DFT results

amorphous InGaZnO4 of low density (5.53 g/cm³), H atom (neighbours Ga at 1.63 Å (which has 3 O), Zn at 1.73 Å (2 O); nearest O at 2.49 and 2.73 Å) at an O vacancy holding two H (charge 0; as two H on metals; the missing O was bonded to 1 Ga and 2 Zn; nearest metals Zn at 1.7 Å, Ga at 2.2 Å, Zn at 2.6 Å, Zn at 3.3 Å and Ga at 3.7 Å)
functional: r²SCAN
remark: such values missed their lab check, which had only other elements; a learned potential made the glass; includes a lasting rearrangement of the glass
²H C_Q: 0.079 MHz
quadrupolar asymmetry: 0.26

alpha-quartz silica in No. 154, Sn_Si–C_Si, charge 0, C1 symmetry, local vibrational mode: the highest of 5, in a phonon gap
functional: RPBE at r²SCAN's lattice
remark: its lab check passed, but had no case like this; the structure may be metastable in r2SCAN
mode frequency (harmonic): 971 1/cm

rearranged form of bare β-Si3N4(0001), after replacing 2 N by 3 O at 1.3 places per nm², surface area of 1.50 nm² per cell
functional: HSE06//r²SCAN+rVV10
remark: a rebuilt layer, which a real surface needn't reach
Ev of the slab's upper half relative to E_vac: -7.16 eV
CBM of the slab's upper half vs. vacuum: -2.99 eV

an isolated pair of neutral Mg and Zr atoms, lowest electronic state found, the interaction energy over the bare nuclei's repulsion
functional: scalar-relativistic r²SCAN
remark: not checked against measurements; r2SCAN's free Zr atom has a configuration that isn't the lowest in CCSD(T)
screening function at r = 1.5 Å: 0.00326
screening function at r = 1.6 Å: 0.00248
screening function at r = 1.8 Å: 0.00144
screening function at r = 2 Å: 0.000752
screening function at r = 2.2 Å: 0.000320
screening function at r = 2.4 Å: 4.09e-05

initially clean Ag(111) after adsorption of 13.9 Cl atoms per nm², surface area of 0.86 nm² per cell
functional: rev-vdW-DF2//r²SCAN+rVV10
remark: a rebuilt layer, which a real surface needn't reach; r2SCAN+rVV10 missed its lab check on level shifts
work function Φ: 6.00 eV
ΔΦ relative to the unmodified surface: 1.26 eV

pristine Ir(111), C atom (bonded to H, O and 2 C) of intact adsorbed AlMe2(OiPr), θ = 0.98 nm⁻²
functional: r²SCAN on r²SCAN+rVV10 geometries
remark: partly dissociated, with a bond stretched by over 18%
ground-state Bader charge of C: 0.47 e
net Bader charge of the core-ionized carbon atom, core-hole charge included: -0.57 e
number of electrons gained by the adsorbate on core-hole formation from Bader analysis, which overestimates the charge transfer: 0.47

the gas-phase dissociative electron attachment e⁻ + RuF3(OH) → RuF2(OH)⁻ + F
functional: r²SCAN-D4//ωB97X-D3(BJ)
remark: not checked against measurements; a ground state's spin is unsure
thermochemical threshold at 0 K: 1.80 eV

gallium zinc oxide (amorphous, 2 Ga per 1 Zn), Ga atom (bonded to 5 O at 1.82 to 2.16 Å), defect-free, melt-quenched sample 1
functional: r²SCAN with semicore states
remark: such values missed their lab check; a learned potential made the glass; the sign means little, as η is near 1
NQCC C_Q for Ga-71: -22.9 MHz